Calculated properties

| Crystal | System | Theory | Remark | out-of-plane dielectric constant between fields of ±1 MV/cm | P<sub>ind</sub> normal to the film (E = 1 MV/cm, stiffer sense) [μC/cm²] | out-of-plane energy storage density at 1 MV/cm (stiffer polarity) [J/cm³] |
|---|---|---|---|---|---|---|
| perovskite (SrTiO<sub>3</sub>)_4 containing 1 Sr-site La and 1 Ti-site Al | lowest arrangement found, (111) film at +2% biaxial strain, space group P1, pseudocubic axes a ≤ b ≤ c, single domain at 0 K and fixed strain | GGA-PBEsol | the same calculation in r2SCAN+rVV10 missed its lab check; functionals disagree on how polar it is; for one orientation of the dopants; seems to include a switch that may be irreversible; the cell is polar, so this may be a frozen ferroelectric's response; omits the quantum motion that keeps real SrTiO3 non-polar | 150 | 9.48 | 4.74 |